3C-SiC (F-43m, #216), (O(C) + C(Si)) complex, 3C polytype, charge +1, spin 1/2, about C3v symmetry, nucleus: C with 3 C at 1.56 Å, part of the defect and with the most spin | DD-PBE0 on HSE06 geometries | carbon-13 contact hyperfine coupling 62.6 MHz | axial component b of the carbon-13 hyperfine tensor (A∥ = a + 2b) 41.0 MHz | net unpaired spin inside the atomic Voronoi polyhedron 0.386 electrons